DFT results

formula; space group; case; functional; remark; result
isolated slab with 8 metal-atom layers built from bulk ferroelectric Pca21 HfO2 in the (011) orientation; -; [001] polar axis, 1×2 in-plane cell, 3 F⁻ per 74 Å² cell added to the positive side, each paired with one F replacing O on the negative side; one-shot HSE06 on r2SCAN+rVV10 orbitals and geometries; "this method missed its lab check; it may have no barrier to the lower form; only metastable; the k-mesh can miss a band edge"; "ionisation potential from the bulk valence band maximum at the positively polarised face 8.40 eV; ionization energy (IE) from the bulk VBM at the face with negative polarization charge 7.78 eV"
Co(0001) whose terrace holds 1.2 Cl atoms per nm²; -; etch step *CoCl + *Cl → CoCl2(g) (the Co is an adatom, and takes Cl from the terrace), 0.84 nm² surface cell; RPBE//r2SCAN+rVV10; not checked against measurements; reaction energy to the adsorbed products, before desorption 0.23 eV
reaction Ru(PhEt)(chd)* → Ru(cyclo[CH2CHCHCHCHCH])(PhEt)* + H* on Ru(10-15); -; PhEt: ethylbenzene, chd: 1,3-cyclohexadiene; optB88-vdW//rev-vdW-DF2; the same calculation in rev-vdW-DF2 missed its lab check; apparent activation barrier, referenced to the gas-phase reactant -5.06 eV
HfZrO4; Pc; Ti on Hf's site, polar orthorhombic phase, Hf and Zr in alternate (001) planes, charge -1, spin 1/2, about C1 symmetry, nucleus: O with 2 Zr at 2.12 to 2.24 Å, 1 Ti at 2.14 Å and 1 Hf at 2.21 Å, 2.14 Å from the atom with the most spin; HSE06; -; "a_iso(¹⁷O) 2.31 MHz; anisotropic ¹⁷O hyperfine coupling constant b (A∥ = a + 2b) -1.84 MHz; ¹⁷O quadrupole coupling constant -0.78 MHz; nuclear quadrupole coupling asymmetry η 0.38; net spin within the atom's Voronoi cell 0.015 electrons; atomic p spin population ρp (PAW sphere) 0.001 electrons"
clean (2 × 1) Si(001) surface; -; band of the rock of SiH3 bonded to Ge (2 modes per cell) at the reacting site after the step SiH4(g) → SiH3* + H* (at neighbouring atoms of two dimers in one row (bare Si and bare Ge)), cell area 2.4 nm²; rev-vdW-DF2; "not checked against measurements; the product may have lower forms"; infrared band strength per cell for out-of-plane polarisation 0.6 km/mol
gaseous RhHCl; -; name: chlorohydridorhodium; CCSD(T)//ωB97X-D3(BJ); "not checked against measurements; not a one-electron transition, so may not be a spectrum's first strong band"; anion vertical detachment energy 3.05 eV
intermediate of the gas-phase oxidative addition Ru(cymene) + H2 → RuH2(cymene); -; "triplet, with both the old and the new bonds; cymene: p-cymene"; ωB97X-D3(BJ); -; "q_Hirshfeld (first reactant fragment) 0.03 e; spin density summed over the first reactant's atoms 1.89"
transition state 2 of the Sn(OH)3-OSn(OH)3 + HF2⁻ reaction in aqueous solution (Sn–O scission, cluster model of SnO2); -; "3 further explicit waters, etchant at 1 mol/L, a path on which the metal first binds the new group; at this point: Sn-F forms and H transfer"; B3LYP-D4/C-PCM; -; "d(Sn–O) for the bond to the leaving group 2.141 Å; modulus of the imaginary frequency ωi 72 1/cm; forming Sn–F bond distance 2.866 Å; ∠(incoming group···central atom–leaving group) 87 °"